First-principles data

[r2SCAN-D4//ωB97X-D3(BJ)] the reactant complex of the gas-phase protolysis Ga(C2H5)(NH2)2 + NH3 → Ga(NH2)3 + C2H6, singlet (remark: not checked against measurements): enthalpy minus the summed enthalpies of the isolated reactants, all at 298 K = -58.9 kJ/mol
[HSE06 (partly with r2SCAN force constants) + T-matrix] ZnInGaO4 in R3m, vacancy on Zn's site, ordered model, charge -2 (remark: not checked against measurements; the defect's scattering is probably a little low; a charged defect's resonance can depend on the cell's size; the real, disordered material conducts heat much less well; a lower structure may have been missed; this charge state may not be the stable one): f_res,min from the phonon scattering phase shifts, sharp or broad resonance = 2.6 THz
[DFT-PBEsol] Cu in Fm-3m, S randomly substituted for Cu, c = 12.0/100 per lattice site: closest S···S contact = 2.93 Å, minimum interatomic distance r_min for S-Cu pairs = 2.21 Å, closest Cu···Cu contact = 2.38 Å
[rev-vdW-DF2] hydroxylated α-Al2O3(0001), with 15.3 bridging OH per nm², band of the antisymmetric Si-C stretch of CH3 bonded to Si (mixed with the Al-O stretch of OH bonded to two Al; rock of CH3 bonded to Si; 2 modes per cell) at the reacting site before the step O-SiMe3* + AlMe3 → O-AlMe2* + SiMe4 (earlier: SiMe3(NMe2) binds at O-H and loses NMe2 as HNMe2), 1.4 nm² cell (remark: not checked against measurements): IR intensity per cell from the dynamic dipole normal to the surface = 7.1 km/mol
[r2SCAN ΔSCF on r2SCAN+rVV10 geometries] bare W(110) surface, surface W atom (bonded to 10 W, and to 2 C of the adsorbate; level with the adsorbate-free surface's top heavy atom) beside intact adsorbed W(CO)6, adsorbed at a surface density of 0.88 × 10¹⁴ per cm² (remark: its lab check passed, but had no case like this; partly dissociated, with a bond stretched by over 18%; at best metastable, as a reacted form is lower): EB(W 4f7/2) (EF = 0, calibrated to one experimental line) = 31.06 eV, W 4f7/2 core-level shift with respect to the substrate line = -0.33 eV, initial-state term of ΔEB(W 4f7/2) relative to the substrate line = -0.25 eV, final-state (screening) contribution to the W 4f7/2 binding energy shift from the substrate line = -0.08 eV
[RPBE] a single Ru adatom on Pt(111) under 3% of biaxial tension (remark: the same calculation in r2SCAN+rVV10 missed its lab check on metal adatoms; the program warned about an electronic state): adatom binding energy relative to the free atom (negative = bound) = -4.528 eV
[r2SCAN-D4/SMD//B3LYP-D4] Si-H bond scission in Si(OSiH3)2(SiH3)-H by HF2⁻ with NH4⁺ in aqueous solution (model of silicon's native oxide), 3 additional explicit water molecules, 1 M preassociated etchant, associative pathway (remark: this method missed its lab check): Gibbs energy change ΔG for forming the prereaction complex from the separated reactants at 25 °C = 30.6 kJ/mol, ΔG of TS1 for Si-F bond formation at 25 °C with respect to the separate reactants = 42.5 kJ/mol, Gibbs energy of the addition intermediate at 25 °C measured from the isolated reactants = 34.5 kJ/mol, ΔG‡ of TS2 (Si–H scission with H transfer, 25 °C) measured from the separated reactants = 47.2 kJ/mol, Gibbs free energy of the product complex relative to the separated reactants at 25 °C = -91.0 kJ/mol
[DFT (r2SCAN)] In-Ga-Zn oxide (amorphous, 2:1:2 metal atomic ratio), In atom (bonded to 5 O; 3.91 Å from the defect) at an O vacancy holding one H (charge -1; as H on metal; the missing O was bonded to 3 In and 1 Ga; nearest metals Ga at 1.8 Å, In at 2.2 Å, In at 2.4 Å, In at 2.5 Å and Ga at 3.4 Å) (remark: not checked against measurements; a learned potential made the glass; it may ionize in a larger cell; metals trap two of the electrons, and in HSE06 such forms are almost never as stable as charge +1; without the cell's charged background, about 0.2 eV higher per unit of positive charge; with the core hole its sign may differ): initial-state chemical shift of the In 1s binding energy from its mean in the defect-free film = -0.31 eV, initial-state In 1s core-level binding energy shift relative to the same atom in the defect-free structure = -0.29 eV
[harmonic transition-state theory on optB88-vdW//rev-vdW-DF2] reaction Ti(CH3)2Cp2* → Ti(cyclo[CCHCHCHCH])(CH3)2(Cp)* + H* on Si/Ti-terminated Ti5Si3(0001) (remark: the same calculation in rev-vdW-DF2 missed its lab check on barriers; the program warned about an electronic state; an adsorbate's ring lies on the surface, and has nearly left its metal; the barrier may be too low, as DFT didn't follow the whole path): log10 kb (s⁻¹ per site, unit coverages) at 300 °C = -3.7
[hybrid DFT (HSE06)] wurtzite AlN, Ge-Ge pair (Ge_{Al}–Ge_{Al}), charge +1, spin 1/2, about Cs symmetry, nucleus: Ge with 4 N at 1.94 to 2.20 Å, part of the defect and with the most spin (remark: this charge is never the stable one): germanium-73 quadrupole coupling constant (QCC) = 12.7 MHz, EFG asymmetry (Vxx − Vyy)/Vzz = 0.74, integrated spin magnetization in the atom's Voronoi volume = 0.300 electrons, site-projected net spin of s character (PAW sphere) = 0.205 electrons, l = 1 component of the spin population in the atom's PAW sphere = 0.051 electrons
[DFT (r2SCAN)] 4H-CSi, Sc-C pair (Sc_{Si}–C_{i}), 4H polytype, charge state -1, Si site: 4 C neighbours at 1.88–1.89 Å, C site: 4 Si neighbours at 1.89 Å: q_Bader(C) for one atom 2.9 Å from the defect center = -2.68 e, C Bader charge (mean of 2 atoms, 3.2 Å from defect centre) = -2.71 e, Si Bader charge (mean of 2 atoms, 3.5 Å from defect centre) = 2.75 e, Si Bader charge (mean of 2 atoms, 3.6 Å from defect centre) = 2.73 e, q_Bader(C) for one atom 3.7 Å from the defect center = -2.70 e, q_Bader(Si) for one atom 3.9 Å from the defect center = 2.73 e
[rev-vdW-DF2//r2SCAN+rVV10] (010) face of orthorhombic NiSi (Pnma, b shortest), initially bare, with nitrogen adsorbed at an areal density of 10.6 atoms nm⁻², reaction N(g) → N(surface), surface unit cell of 1.13 nm² (remark: not checked against measurements; a rebuilt layer, which a real surface needn't reach; the starting surface has a lower form): average reaction energy from zero to this coverage = -5.94 eV
[DFT (r2SCAN)] Ru in P6_3/mmc, ordered alloy with Si substituting for 1 of 16 Ru atoms, Ru15Si (P-6m2), uncharged cell, stretched in the [0001] direction with all other strains free to relax (remark: run without spin, though a magnetic state lies lower at the highest stress): energy relative to the unstrained structure at 1% tensile strain = 2.1 meV atom⁻¹, energy relative to the unstrained structure at 2.5% tensile strain = 12.8 meV atom⁻¹, energy relative to the unstrained structure at 5% tensile strain = 48.5 meV atom⁻¹, energy relative to the unstrained structure at 7.5% tensile strain = 102.3 meV atom⁻¹, energy relative to the unstrained structure at 8.8% tensile strain = 134.8 meV atom⁻¹, energy relative to the unstrained structure at 10% tensile strain = 170.0 meV atom⁻¹
[HSE06 ΔSCF on r2SCAN geometries] amorphous In-Ga-Zn oxide (In:Ga:Zn = 1:2:1), O atom (neighbours Ga at 1.80 Å (which has 4 O), Ga at 1.97 Å (5 O), Zn at 2.03 Å (4 O), Zn at 2.49 Å (5 O); 2.17 Å from the defect) at an O vacancy (charge +2; the missing O was bonded to 2 Ga and 2 Zn; nearest metals Ga at 2.1 Å, Zn at 2.2 Å, Zn at 2.5 Å, Ga at 2.6 Å and Ga at 3.4 Å) (remark: not checked against measurements; a learned potential made the glass; without the cell's charged background, about 0.2 eV higher per unit of positive charge): oxygen 1s core-level binding energy minus its mean value in the film without defects = 0.45 eV
[RPBE//rev-vdW-DF2] CCHCHC adsorbed on Ir(111) with an N precoverage of 3.9 nm⁻², 1.03 nm² surface supercell (remark: the same calculation in rev-vdW-DF2 missed its lab check on clean surfaces): ΔEf [CH4(g)/H2(g) reference] = 6.12 eV, ΔE_ads relative to the clean surface (positive = weaker adsorption) = 0.93 eV
[LC-ωPBE-D3(BJ)/SMD//B3LYP-D4] Si–H bond cleavage in Si(OH)3-H by NH2O⁻ in aqueous solution, associative alternative to the lowest reaction path identified, at 1 M etchant with 3 more explicit waters (remark: this method missed its lab check): free energy of activation ΔG_act (25 °C, max. rise from reactants or any prior minimum) = 73.5 kJ/mol
[rev-vdW-DF2] the reaction Mo((CH3)3CN)2(N(CH3)2)2* → Mo((CH3)3CN)(N(CH3)2)2* + (CH3)3CN* on Mo(110) precovered with 11.4 Si per nm², 1.75 nm² cell (remark: the surface itself rearranges): TS Mo···N distance (bond cleavage) = 2.36 Å, magnitude of the imaginary frequency at the transition state in the rigid-slab approximation = 129 cm⁻¹, q_ads(TS), net Bader charge = -2.18 e, ZPVE correction to the forward barrier height = -0.04 eV
[r2SCAN+rVV10//rev-vdW-DF2] reaction Ni(Me-amd)2* → Ni(Me-amd)* + Me-amd* on Ni(111), Me-amd: N,N'-dimethylacetamidinate (remark: this method puts whole depositions too far uphill): reaction energy at infinite separation of the adsorbed species = 0.03 eV
[DFT (r2SCAN)] CN4Si2 in Aea2, K atom occupying a Si lattice site (K_{Si}): dNN(K–N) at q = -2 = 2.54 Å, displacement of K from the lattice site in charge state -2 = 1.61 Å, dNN(K–N) at q = -3 = 2.50 Å, displacement of K from the lattice site in charge state -3 = 1.37 Å
[r2SCAN+rVV10] (101)-oriented alpha-cristobalite SiO2 with 4.9 Q3 Si-OH surface sites per nm², band of the O-H stretch of weakly hydrogen-bonded OH bonded to Si (the lower in wavenumber of 2 such; one mode per cell) at the reacting site after the step O-Ru(C5H5)* + H2O + H2O → O-Ru(OH)* + CpH + H2O (earlier: RuCp2 binds at O-H and loses Cp as CpH), 1.6 nm² supercell (remark: the product may have lower forms): average interatomic distance in the bonds that stretch = 0.968 Å, longitudinal Cartesian force constant between the bonded atoms = 47.5 eV/Å², H-bond contact distance between H and O = 2.40 Å
[HSE06 on r2SCAN geometries] In-Ga-Zn oxide (amorphous, 1:4:1 metal atomic ratio), Ga atom (bonded to 4 O; 3.39 Å from the defect) at an O vacancy (charge +2; the missing O was bonded to 1 In and 2 Ga; nearest metals Ga at 2.6 Å, In at 2.6 Å, Ga at 2.8 Å, Ga at 3.0 Å and Ga at 3.2 Å) (remark: such values missed their lab check; a learned potential made the glass): ⁷¹Ga quadrupolar coupling constant C_Q = 16.4 MHz
[dielectric-dependent range-separated hybrid r2SCAN] Y_W + H adatom pair in a suspended 2H-WS2 monolayer (remark: the same atoms are lower as another defect; such values missed their lab check): (-1/-2) level relative to the valence band maximum = 2.38 eV, (-1/-2) level's depth below the conduction band minimum = 0.55 eV, CTL (-1/-2) w.r.t. vacuum = -4.05 eV
[PBEsol on HSE06 geometries] ordered Hf0.5Zr0.5O2 in Pc, Si-vacancy pair (Si_{Hf}–V_{O}), polar orthorhombic phase, Hf and Zr in alternate (001) planes, charge +1, spin 1/2, on the O site with 2 Hf and 2 Zr at a mean 2.19 Å, about C1 symmetry, nucleus: O with 2 Zr at 2.05 to 2.10 Å and 1 Hf at 2.14 Å, 5.09 Å from the atom with the most spin (remark: this charge is never the stable one): ¹⁷O hyperfine coupling (Axx + Ayy + Azz)/3 = -7.76 MHz, ¹⁷O anisotropic hfi parameter (A∥ − a)/2 = -2.11 MHz, ¹⁷O quadrupole coupling constant = 1.56 MHz, integrated spin magnetization in the atom's Voronoi volume = 0.015 electrons
[harmonic transition-state theory on rev-vdW-DF2] the reaction SiH3SiH2SiH2* → SiH3SiH2* + SiH2* on Sc/Si-terminated ScSi(010) (axes c < a < b) (remark: this method missed its lab check on barriers): log10 kb (s⁻¹ per site, unit coverages) at 300 °C = 3.6
[PBE0-D3(BJ) on r2SCAN+rVV10 geometries] hydrogenated amorphous carbon (a-C:H, 36 at.% H, C96H54 cell), reaction C=C + HBr → C(Br)-CH of one molecule with one C=C bond, at one 1.35 Å bond picked for a low transition state, with the attacked C bonded to 1 H and 2 C, and the double bond's other C to 1 H and 2 C at angles of 118° and 125° to the bond (remark: the glass is a bond-switching model; the molecule is no longer intact at the start): computed zone-center band gap of the supercell with the intact molecule next to the reaction site = 1.92 eV
[r2SCAN+rVV10] clean m-ZrO2(-111), C atom (in C2F3O2; bonded to 2 O and C) of reacted CF3COOH (split into C2F3O2 (on Zr) and H (on O)), adsorbed at a surface density of 0.75 × 10¹⁴ per cm² (remark: other products may be lower): min. C-O bond distance = 1.24 Å, largest bond length d(C–O) = 1.26 Å, carbon–carbon bond length = 1.55 Å, height above the topmost non-hydrogen atom of the adsorbate-free surface = 1.3 Å
[HISS] oxygen vacancy (V_O) in the vicinity of the β-Ga2O3(-201)/amorphous Al2O3 interface, 3.3 Å into the β-Ga2O3 from interface 1, total charge +2, reaction: H in the O vacancy + H on a nearby anion → the vacancy + H2 (remark: one path at one site in one model; not checked against measurements): activation energy of the forward reaction = 1.73 eV, ETS − EFS = 0.99 eV, ΔE = E_final − E_initial = 0.74 eV
[HSE06-D3(BJ)//r2SCAN+rVV10] SnF4(001), ligand transfer F* + AlCl(CH3)2 → Cl* + AlF(CH3)2, which hands Cl to a top Sn atom (originally bonded to 6 F), 1.65 nm² cell (remark: not checked against measurements): adsorption energy before reaction (negative if bound) = -1.32 eV, ΔE (separated reactants → separated products) = -0.57 eV, ΔE from separated reactants to adsorbed products, prior to desorption = -1.64 eV, energy change on desorption of the gaseous product = 1.06 eV
[rev-vdW-DF2] O2/Rh(111) precovered with hfac at a density of 1.3 nm⁻², 1.57 nm² cell, hfac: hexafluoroacetylacetonate: d_min(O–Rh), adsorbate O to surface Rh = 1.97 Å, length of the O–O bond in the adsorbed state = 1.42 Å
[DD-r2SCAN] monoclinic HfO2 in P2_1/c, F-Zr pair (F_{O}–Zr_{Hf}), lowest-energy configuration for each charge state (remark: its two charges lie on unlike sites or axes; not checked against measurements): (+1/0) level relative to the valence band maximum = 5.69 eV, dε(+1/0)/dP, referenced to the VBM = 23 meV/GPa, pressure coefficient of EC − ε(+1/0) = -16 meV/GPa
[B3LYP-D4/C-PCM] oxidation of the Si–H bond in the silicon cluster model Si(SiH3)3–H by HO2⁻ in aqueous solution, 1 M etchant, +2 explicit H2O, multi-step oxidation (remark: this method missed its lab check): free energy rise between the two structures that determine the ωB97M-V barrier (25 °C) = 89.2 kJ/mol
[hybrid DFT (HSE06)] diamond (C), substitutional Se (Se_{C}), charge +1, spin 1/2, about Cs symmetry, nucleus: C with 3 C at 1.52 to 1.53 Å and 1 Se at 1.84 Å, 1.84 Å from the atom with the most spin: isotropic ¹³C hyperfine coupling constant = 71.7 MHz, ¹³C anisotropic hyperfine parameter b (A∥ = a + 2b) = 3.32 MHz, integrated spin magnetization in the atom's Voronoi volume = 0.029 electrons, site-projected net spin of s character (PAW sphere) = 0.009 electrons, l = 1 component of the spin population in the atom's PAW sphere = 0.016 electrons